DFT results

According to r²SCAN, CuZnGa<sub>2</sub> in P2<sub>1</sub>/m, monoclinic has a C46 of 3.8 GPa.
At the r²SCAN level, YPtGa<sub>4</sub> in Cmcm, orthorhombic shows a C44 of 40.1 GPa, a C55 of 58.9 GPa and a C66 of 39.1 GPa.
According to r²SCAN, Sr2Pd6InGe in C2/m has a C46 of -10.7 GPa.
At the r2SCAN+U level, Y<sub>2</sub>MgVO<sub>6</sub> in C2/m, monoclinic shows a C44 of 49.2 GPa, a C55 of 103 GPa, a C66 of 71.5 GPa, a C15 of -32.6 GPa, a C25 of -20.0 GPa and a C35 of -32.1 GPa.
At the r²SCAN level, Ba<sub>3</sub>Mg<sub>2</sub>In<sub>4</sub> in C2/m, monoclinic shows a C46 of -2.6 GPa.
At the r²SCAN level, LaRuGeF in P4/nmm, tetragonal shows a C11 of 203 GPa, a C12 of 75.6 GPa, a C13 of 77.0 GPa, a C33 of 120 GPa, a C44 of 52.0 GPa and a C66 of 66.8 GPa.
At the r²SCAN level, Ti<sub>6</sub>GaGe in P-6m2, hexagonal shows a C11 of 166 GPa, a C12 of 146 GPa, a C13 of 76.0 GPa, a C33 of 253 GPa and a C44 of 64.9 GPa.
According to r2SCAN+rVV10, InIrSe3 in R-3 has a C15 of 2.9 GPa.
According to r²SCAN, Ag<sub>3</sub>NbO<sub>4</sub> in C2/c, monoclinic has a C44 of 15.5 GPa, a C55 of 15.3 GPa, a C66 of 17.6 GPa, a C15 of 0.1 GPa, a C25 of 5.4 GPa and a C35 of 6.3 GPa.
According to r²SCAN, Mo<sub>4</sub>FeB<sub>3</sub> in I4/mcm, tetragonal has a C11 of 487 GPa, a C12 of 153 GPa, a C13 of 235 GPa, a C33 of 463 GPa, a C44 of 198 GPa and a C66 of 166 GPa.
At the r2SCAN+rVV10 level, Ca<sub>2</sub>GaBiAs in P2<sub>1</sub>/m, monoclinic shows a C11 of 44.2 GPa, a C12 of 24.3 GPa, a C13 of 28.6 GPa, a C22 of 83.1 GPa, a C23 of 21.4 GPa and a C33 of 54.2 GPa.
At the r2SCAN+rVV10 level, Ag<sub>3</sub>TaTe<sub>2</sub>Se<sub>2</sub> in Cmm2, orthorhombic shows a C44 of 7.4 GPa, a C55 of 5.8 GPa and a C66 of 16.5 GPa.
According to r2SCAN+rVV10, La<sub>4</sub>SiSeS<sub>2</sub> in P2/m, monoclinic has a C11 of 126 GPa, a C12 of 40.4 GPa, a C13 of 56.4 GPa, a C22 of 129 GPa, a C23 of 57.9 GPa and a C33 of 110 GPa.
According to r²SCAN, CeVOTe<sub>2</sub> in C2/m, monoclinic has a C44 of 41.6 GPa, a C55 of 26.9 GPa, a C66 of 31.1 GPa, a C15 of 2.2 GPa, a C25 of 1.5 GPa and a C35 of 11.0 GPa.
According to r²SCAN, Y<sub>2</sub>PtSi<sub>2</sub> in C2/m, monoclinic has a C44 of 69.7 GPa, a C55 of 55.7 GPa, a C66 of 71.4 GPa, a C15 of 3.1 GPa, a C25 of 6.3 GPa and a C35 of 16.2 GPa.
At the r²SCAN level, SrPtSeO<sub>6</sub> in P312, trigonal shows a C11 of 251 GPa, a C12 of 129 GPa, a C13 of 62.6 GPa, a C33 of 132 GPa, a C44 of 45.5 GPa and a C15 of -15.5 GPa.